Calculated properties

crystal, space group, method, result
GdCuO2, R-3m, PBE, volume per atom 16.3 Å^3/atom
Sm3PbC, Pm-3m, the free ion's multiplets, effective magnetic moment of the free f ion at room temperature 1.6 μB
rubidium orthovanadate, I-42m, r2SCAN, volume per atom 21.0 Å^3/atom
KFe2Se2, C2/m, r2SCAN+rVV10, net spin moment 0.00 μB/atom
KAlSiO4, R-3m, r2SCAN+rVV10, modulus of rigidity (G) 35 GPa; Young modulus 90 GPa
Cs3NiS3, C2/m, r2SCAN, D_calc 3.83 g/cc; formation energy with respect to competing phases 39 meV per atom; E_coh 3.25 eV/atom
Ba3SrB8O16, Pnc2, r2SCAN+rVV10, ΔE_f -2.92 eV/atom
BaFeON, P21, PBE, ΔE_f -1.15 eV/atom
Na2PdS2, Immm, HSEsol, calculated band-gap energy 1.61 eV
SrCoO2, I-42d, r2SCAN+U, volume per atom 14.1 Å^3/atom
Cu9O8, Pmmm, r2SCAN, max. atomic moment 0.58 μB; magnetisation μ_0M 0.00 T; energy of the lowest non-ferromagnetic order relative to the ferromagnetic state -33 meV per magnetic atom
PbSn2IF5, Cm, PBE, calculated band-gap energy 2.91 eV